DFT results

r²SCAN+rVV10 gives dicobalt hexacarbonyl tert-butylacetylene adsorbed on hydroxylated monoclinic HfO2(-111), with 2.3 terminal OH, 2.3 bridging OH and 2.3 H2O per nm² (coverage 0.76 per nm², intact) a shortest bond length between an O atom of the adsorbate and an Hf atom of the surface of 2.61 angstrom, a largest adsorption-induced change in Co-C bond length of -0.023 angstrom and a largest adsorption-induced change in C-O bond length of 0.013 angstrom.